Computed values

[PBE] LiYS2 (space group R-3m, rhombohedral): magnetic moment = 0.00 μB per atom
[PBE] YOs3B2 (space group P6/mmm): shear modulus = 128 GPa, Young's modulus = 330 GPa
[r2SCAN] BaSrRh2Sn2 (space group P4/nmm, tetragonal): formation energy = -0.66 eV per atom
[r2SCAN] Li5Ir2Ga2 (space group P-3m1): density = 7.63 g/cm³, cohesive energy = 3.48 eV/atom, states at Fermi level = 0.23 per eV per atom
[PBE0] Be3H4F2 (space group P1, triclinic): volume = 11.0 Å³ per atom
[r2SCAN] Hf6NiAl2 (space group P-62m, hexagonal): density = 11.21 g/cm³, energy above competing phases = -25 meV/atom, cohesive energy = 5.92 eV/atom, states at Fermi level = 0.80 per eV per atom
[r2SCAN+rVV10] Pm3Ac2S4 (space group P-3m1, trigonal): volume = 27.2 Å³ per atom
[r2SCAN+rVV10] CsBr2F (space group P-6m2, hexagonal): volume = 38.5 Å³ per atom
[PBE] YHSe (space group P-62m, hexagonal): density = 5.23 g/cm³, energy above competing phases = 178 meV/atom, cohesive energy = 4.30 eV/atom
[r2SCAN] Na2PtSe2 (space group Cmc2_1, orthorhombic): formation energy = -0.97 eV per atom
[r2SCAN+rVV10] BaSrSnS4 (space group Ama2, orthorhombic): density = 3.89 g/cm³, energy above competing phases = 27 meV/atom, cohesive energy = 4.51 eV/atom
[PBE] MnRhAs (space group P4/nmm): magnetic moment = 1.10 μB per atom